First-principles data

Formula & System & Method & Remark & Energy of reaction with all species adsorbed separately [eV] \\
\hline
splitting of adsorbed H2 into 2 adsorbed hydrogen atoms on the iridium (211) surface carrying 2.2 cyclopentadienyl groups per square nanometer & A = 1.82 nm² & rev-vdW-DF2 & not checked against measurements; it may split as it lands & -1.04 \\